When Y<sub>3</sub>Ni<sub>3</sub>Zn<sub>2</sub>N<sub>2</sub> [R-3m] is calculated with r2SCAN, the lattice parameter a is 6.518 Å, the c is 25.66 Å, the calculated density is 6.349 g/cm3 and the ⟨d<sub>NN</sub>⟩ is 2.149 Å.
We ran r2SCAN on Nb<sub>4</sub>GaC<sub>2</sub>P [P-6m2] (P = 3 GPa) and found that its lattice parameter a is 3.222 Å, its c is 12.35 Å, its calculated density is 7.424 g/cm3, its ⟨d<sub>NN</sub>⟩ is 2.312 Å, its minimum distance from C to its nearest neighbors is 2.176 Å and its maximum first-shell bond length around carbon is 2.225 Å.